Calculated properties

- Al2 Rh1 (#139): MACE-MPA-0 (machine-learned potential) heat of formation -0.77 eV atom⁻¹